Simulation summary

Crystal  Symmetry  Theory  Share of polar phonons in the pure crystal's scattering of electrons at 900 K [%]  Ratio of the best axis's peak power factor with electrons at 900 K by AMSET to the worst axis's at that doping  Peak power factor with electrons at 900 K by AMSET along the best axis [μW/(cm K²)]  Conductivity with 10¹⁹ electrons per cm³ at 900 K by AMSET [S/cm]  Mobility with 10¹⁹ electrons per cm³ at 900 K by AMSET [cm²/(V s)]
ordered Cd0.2Zn0.8Se0.8S0.2  Imm2  AMSET without the carriers' screening of phonons (r²SCAN's bands fitted to HSE06's, with spin-orbit coupling)  96  1.0  4.9  104  65